Within r2SCAN+rVV10, a top Y atom (originally bonded to 5 O) carrying 2 HCOO (the surface has 2 H on its O atoms) on bare bixbyite Y2O3(111) (1.94 nm² cell) (remark: a state may be metastable) is found to have a Bader charge on Y of 2.21 e, a total Bader charge of the ligands of -1.71 e, an Y atom outward displacement of 0.03 angstrom, a shortest bond length between the Y atom and the surface of 2.12 angstrom and a no. of Y-surface bonds left of 4.